Calculated properties

At the r²SCAN level, Ta3In2S6 (space group R32, No. 155) (remark: doubtful: this method may have relaxed the cell to another structure than the given one) shows a mean atomic volume of 22.5 A^3/atom.

According to HSE, Mg2Sc2Pd3Pt9 (space group Fmm2, No. 42) has a calculated VBM–CBM gap of 0.00 eV.